Computed values

[r²SCAN ΔSCF on r²SCAN+rVV10 geometries] Ir(111) with a quarter monolayer of O adsorbed at fcc hollows in a (2×2) pattern, surface Ir atom (bonded to 9 Ir, and to Cl of the adsorbate; 1.2 Å below the adsorbate-free surface's top heavy atom; one of 3 alike) beside reacted TaCl5 (split into Cl4Ta (on Ir and O) and Cl (on Ir)), coverage 0.98 per nm² (remark: its lab check passed, but had no case like this; other products may be lower): Ir 4f7/2 XPS peak position on a Fermi-referenced binding-energy scale calibrated with one measured line = 60.52 eV, Ir 4f7/2 CLS relative to the substrate component = -0.29 eV, initial-state term of ΔEB(Ir 4f7/2) relative to the substrate line = -0.34 eV, Ir 4f7/2 core-level shift from the substrate line (final-state part only) = 0.05 eV